Ag3CuSr4 (Pmm2); DFT (r2SCAN); wavelength (dip in reflectance) 740 nm; reflectance (dip in reflectance) 60 %
CuPd3La4 (Pmm2); DFT (r2SCAN); wavelength (dip in reflectance) 450 nm; reflectance (dip in reflectance) 40 %
ZrTi2Nb (Pmma); DFT (r2SCAN); wavelength (dip in reflectance) 430 nm; reflectance (dip in reflectance) 53 %
AuPt3Hf2 (P4mm); DFT (r2SCAN); wavelength (dip in reflectance) 630 nm; reflectance (dip in reflectance) 33 %
ThY2Rb3S6 (C2/m); r2SCAN+rVV10; wavelength (dip in reflectance) 710 nm; reflectance (dip in reflectance) 7 %
In12GeBi3 (P4/mmm); DFT (r2SCAN); wavelength (dip in reflectance) 600 nm; reflectance (dip in reflectance) 79 %
ZrRhPtIn (F-43m); DFT (r2SCAN); wavelength (dip in reflectance) 720 nm; reflectance (dip in reflectance) 33 %
NiPdSn4 (P4/mmm); DFT (r2SCAN); wavelength (dip in reflectance) 390 nm; reflectance (dip in reflectance) 55 %
Zn5Au3Sr2 (P-4m2); DFT (r2SCAN); wavelength (dip in reflectance) 670 nm; reflectance (dip in reflectance) 67 %
InCa4GeN2 (Amm2); DFT (r2SCAN); wavelength (dip in reflectance) 480 nm; reflectance (dip in reflectance) 36 %
Ti3VN (Pm-3m); DFT (r2SCAN); wavelength (dip in reflectance) 500 nm; reflectance (dip in reflectance) 47 %
CuPd2Sc3 (P-3m1); DFT (r2SCAN); wavelength (dip in reflectance) 440 nm; reflectance (dip in reflectance) 24 %
Nb4C3N (P2/c); DFT (r2SCAN); wavelength (dip in reflectance) 390 nm; reflectance (dip in reflectance) 32 %
HfFeSr2O6 (Fm-3m); r2SCAN+U; wavelength (dip in reflectance) 580 nm; reflectance (dip in reflectance) 5 %
CuNb4C2S (P-6m2); DFT (r2SCAN); wavelength (dip in reflectance) 490 nm; reflectance (dip in reflectance) 46 %
Hf4N (Pm-3m); DFT (r2SCAN); wavelength (dip in reflectance) 430 nm; reflectance (dip in reflectance) 45 %